Simulation summary

With GGA-PBEsol, we obtain for the band of the C-C stretch of CH bonded to two C and Hf (mixed with the bend of CH bonded to two C and Hf; 2 modes per cell) at the reacting site after the step O-H* + HfCp(NMe2)3 → O-Hf(C5H5)(NMe2)2* + HNMe2 on α-cristobalite SiO2(101) with 4.9 single silanols per nm² (1.6 nm² cell) (remark: such values missed their lab check in r2SCAN+rVV10; the product may have lower forms) an intensity-weighted mean harmonic frequency of 1379 cm-1.